DFT results

Formula	Case	Functional	Remark	Energy change on moving the solute from an interstitial site in bulk Ir to its most stable site on either fracture surface [eV]
N at the fcc Ir Σ9 (114)[1-10] symmetric tilt GB	one solute atom per 1.25 nm²	r²SCAN	not checked against measurements; the parted cell's thin grains changed as it relaxed	-3.42